Simulation summary

ilmenite NiTiO3
functional: LDA+U
remark: not the ground state
largest spin moment on one atom: 1.647 μB
expt.: ordered moment 2.3 μB (for Ni, neutron diffraction)

Sr2NI (space group R-3m), C on the N site, 1 in 7
functional: PBEsol
largest spin moment on one atom: 0.314 μB

TiBrCl (space group P4/nmm)
functional: LDA
largest spin moment on one atom: 1.528 μB

EuB6 (space group Pm-3m)
functional: PBE+D3(BJ)+U
largest spin moment on one atom: 6.683 μB